Calculated properties

Compound, Symmetry, Functional, Cell volume per atom [Å³/atom]
CaAl2Te4, "P4/nbm, tetragonal", GAM, 34.2